Q: What does r2SCAN give for the rhombohedral Sc₇BCl₁₂(101̄0) surface (R3, no. 146) (top layer Cl, then Cl, Cl, Sc (out of ScCl), Cl, Sc, Cl, ScCl and ScB, from the bulk band edges)?
A: The electron affinity is 3.83 eV.

Task: estimate the HSE06 result for the orthorhombic SnGeO₄(100) surface (Cmmm, no. 65) (top layer O, then SnGeO₂, from the bulk band edges).
Answer: electron affinity 6.63 eV